Computed values

Ag3Ti2F14 in P-1
functional: r2SCAN+U
formation energy per atom: -2.48 eV/atom

rhombohedral Lu2ZnP2S in R3m
functional: r2SCAN+rVV10
D_calc: 6.87 g/cm3
formation energy with respect to competing phases: 6 meV per atom
cohesive energy: 5.03 eV/atom

triclinic Mn3Os in P1
functional: r2SCAN
formation energy per atom: -0.09 eV/atom

cubic MnCr2Se4 in Fd-3m
functional: r2SCAN
maximum local magnetic moment: 4.24 μ_B
saturation magnetization: 0.85 T
energetic preference for ferromagnetism over the lowest-lying alternative ordering: 36.6 meV per magnetic atom

CaYTi2O6 in Imm2
functional: r2SCAN
maximum local magnetic moment: 0.35 μ_B
saturation magnetization: 0.10 T
magnitude of the spin polarisation P at the Fermi energy: 89 %
energetic preference for ferromagnetism over the lowest-lying alternative ordering: 15 meV per magnetic atom

rhombohedral sodium thioantimonate(III) in R3c
functional: PBE
mean atomic volume: 24.7 Å³ per atom

WFe2 in P63/mmc
functional: r2SCAN
incompressibility: 229 GPa

hexagonal AcCuGe in P63/mmc
functional: r2SCAN
net magnetic moment μ: 0.00 μ_B/atom